BaSr2S3 (P-3m1, trigonal) / LDA / formation energy -2.28 eV atom⁻¹
WFe5 (P-62m, hexagonal) / r2SCAN / formation energy 0.59 eV atom⁻¹
In2Ga2Te3Se3 (Cm) / r2SCAN+D3(BJ) / formation energy -0.51 eV atom⁻¹
sodium biselenate (I-4, tetragonal) / PBEsol / formation energy -0.83 eV atom⁻¹ [measured: NaHSeO4 (phase not stated): formation enthalpy = -821.4 kJ/mol (298 K)]
ordered Hf0.5Ti0.5Si (Pmn21, orthorhombic) / rMS-RPBEl (remark: doubtful: it includes the strain energy of another functional's geometry) / formation energy -0.76 eV atom⁻¹
SrGa2S2Se2 (Cccm) / SevenNet-l3i5 (machine-learned potential) / formation energy -1.11 eV atom⁻¹
Y4TeSe3F4 (Cm, monoclinic) / r2SCAN / formation energy -3.10 eV atom⁻¹
ordered Mg0.4Cd0.6O (Imm2, orthorhombic) / PBEsol / formation energy -1.64 eV atom⁻¹